DFT results

| Formula | Functional | Result |
|---|---|---|
| Ir/Re/Ru(0001) under +1.5% strain at 150 °C and 100 Pa | RPBE | lowest exchange energy with the second layer 0.39 eV; barrier of O + H 0.94 eV |
| −2%-strained Pt/Rh(111) surface at 10000 Pa and 250 °C | VASP (RPBE) | lowest exchange energy with the second layer 0.26 eV; barrier of O + H 0.95 eV; barrier of OH + H 0.52 eV; log10 of the cleaning time in seconds -2.67 |
| Pd/Pt(111) at +0.5% strain, 240 °C | RPBE | lowest exchange energy with the second layer -0.04 eV; CO adsorption energy -1.54 eV |
| Ru(0001) with a top layer of Os3Cu (temp. 300 °C, pressure 100 Pa) | Our DFT code (PBE) | lowest exchange energy with the second layer -0.29 eV; barrier of O + H 1.86 eV; barrier of OH + H 1.07 eV; log10 of the cleaning time in seconds 4.31 |
| Cu overlayer on Ni(111) at a temperature of 160 °C and a pressure of 100 Pa | VASP (RPBE) | lowest exchange energy with the second layer 0.26 eV; barrier of O + H 1.07 eV; barrier of OH + H 0.75 eV; log10 of the cleaning time in seconds 2.19 |
| +1.5%-strained Rh/Ru(0001) surface at 100 Pa and 140 °C | RPBE | lowest exchange energy with the second layer 0.45 eV; barrier of O + H 1.18 eV; barrier of OH + H 0.85 eV |
| Pt on Re(0001) at 150 °C | VASP (RPBE) | lowest exchange energy with the second layer 0.14 eV; M-CO stretch of atop CO 441 cm⁻¹; C-O stretch of atop CO 2065 cm⁻¹; desorption temperature 290 K; CO coverage 0.17 ML |
| Pt/Ni/Ru(0001), 150 °C | Our DFT code (PBE) | lowest exchange energy with the second layer 0.33 eV; M-CO stretch of atop CO 472 cm⁻¹; desorption temperature 375 K; CO coverage 0.25 ML |
| Pt/Ru(0001) at −1.5% strain, 50 °C, 100 Pa | RPBE | lowest exchange energy with the second layer 0.99 eV; barrier of O + H 0.71 eV; barrier of OH + H 0.29 eV |
| Cu/Ir/Pd(111) at −0.2% strain, 190 °C | VASP (RPBE) | lowest exchange energy with the second layer 0.10 eV; CO adsorption energy -0.745 eV; M-CO stretch of atop CO 408 cm⁻¹; C-O stretch of atop CO 2045 cm⁻¹ |
| Rh(111), 160 °C, 100 Pa | RPBE | lowest exchange energy with the second layer 0.00 eV; barrier of O + H 1.20 eV; barrier of OH + H 0.82 eV |
| Pt3Sn/Ir/Re(0001) at +2% strain, 250 °C | VASP (RPBE) | lowest exchange energy with the second layer 0.97 eV; CO adsorption energy -0.842 eV; C-O stretch of atop CO 2067 cm⁻¹ |
| Ru(0001) with a top layer of Rh3Au (temp. 25 °C, pressure 1 Pa) | RPBE | lowest exchange energy with the second layer 0.62 eV; barrier of O + H 1.30 eV; barrier of OH + H 0.82 eV |
| −2% strained Cu3Rh/Rh(111) surface | RPBE | lowest exchange energy with the second layer 0.33 eV; height of OH above the scaling line -0.05 eV |
| Ir(111) with a top layer of Pt3Pd (temp. 115 °C, pressure 2000 Pa) | Our DFT code (PBE) | lowest exchange energy with the second layer 0.45 eV; barrier of O + H 0.89 eV; barrier of OH + H 0.31 eV; log10 of the cleaning time in seconds -1.28 |
| Pd3Rh/Ir/Ru(0001) at +2% strain | Our DFT code (PBE) | lowest exchange energy with the second layer 0.26 eV; height of OH above the scaling line -0.16 eV; overpotential of oxygen reduction 1.33 V; overpotential of hydrogen evolution 0.39 V |
| Os(0001) with a top layer of Os3Pd (temp. 300 °C, pressure 100 Pa) | Our DFT code (PBE) | lowest exchange energy with the second layer 1.20 eV; barrier of O + H 1.72 eV; barrier of OH + H 0.96 eV; log10 of the cleaning time in seconds 2.54 |
| Rh(111) with a top layer of Pt3Ru (temp. 250 °C, pressure 10000 Pa) | Our DFT code (PBE) | lowest exchange energy with the second layer -0.24 eV; barrier of OH + H 0.33 eV; log10 of the cleaning time in seconds -5.90 |
| Pt(111) at +1% strain | Our DFT code (PBE) | lowest exchange energy with the second layer 0.00 eV; height of OH above the scaling line 0.32 eV; overpotential of oxygen reduction 0.780 V; dissolution potential 1.18 V |
| −1%-strained Cu/Ru(0001) surface at 10 Pa and 70 °C | RPBE | lowest exchange energy with the second layer 1.44 eV; barrier of O + H 1.19 eV |
| Os(0001) with a lattice strain of +1% (150 °C, 1000 Pa) | Our DFT code (PBE) | lowest exchange energy with the second layer 0.00 eV; barrier of O + H 1.61 eV; barrier of OH + H 0.82 eV; log10 of the cleaning time in seconds 5.43 |
| −0.4%-strained Os/Ru(0001) surface at 5 Pa and 105 °C | VASP (RPBE) | lowest exchange energy with the second layer -0.20 eV; barrier of O + H 1.52 eV; barrier of OH + H 0.91 eV; log10 of the cleaning time in seconds 9.89 |
| nickel (111) held at 150 °C | Our DFT code (PBE) | lowest exchange energy with the second layer 0.00 eV; CO adsorption energy -1.87 eV; C-O stretch of atop CO 2040 cm⁻¹; CO coverage 0.50 ML |
| Pt overlayer on Pd/Ir(111) held at 150 °C | VASP (RPBE) | lowest exchange energy with the second layer 0.02 eV; desorption temperature 346 K; CO coverage 0.25 ML |
| Pt/Os(0001) at −2% strain, 250 °C, 10000 Pa | VASP (RPBE) | lowest exchange energy with the second layer 0.64 eV; barrier of O + H 0.99 eV; barrier of OH + H 0.68 eV; log10 of the cleaning time in seconds -3.41 |
| Cu3Rh/Co/Rh(111) at −2% strain | RPBE | lowest exchange energy with the second layer 0.17 eV; height of OH above the scaling line -0.18 eV |
| Pd/Pt/Au(111) at +2% strain, 50 °C | RPBE | lowest exchange energy with the second layer -0.05 eV; CO adsorption energy -1.82 eV |
| Ru3Au on Ru(0001) at a strain of −1%, a temperature of 150 °C and a pressure of 100 Pa | Our DFT code (PBE) | lowest exchange energy with the second layer 2.07 eV; barrier of OH + H 1.19 eV; log10 of the cleaning time in seconds 5.30 |
| Cu overlayer on Ir(111) at a temperature of 250 °C and a pressure of 2 Pa | VASP (RPBE) | lowest exchange energy with the second layer 0.69 eV; barrier of O + H 1.05 eV; log10 of the cleaning time in seconds 0.61 |
| Au(111) with a top layer of Au3Ag (temp. 180 °C, pressure 100 Pa) | VASP (RPBE) | lowest exchange energy with the second layer -0.18 eV; barrier of O + H 0.70 eV; barrier of OH + H 0.33 eV; log10 of the cleaning time in seconds 6.86 |
| stack of Au3Pd on palladium on rhenium (0001) at T = 150 °C | RPBE | lowest exchange energy with the second layer 0.54 eV; CO adsorption energy -0.596 eV |
| Pt3Sn/Ru(0001) (ε = +1%, T = 150 °C) | RPBE | lowest exchange energy with the second layer 1.16 eV |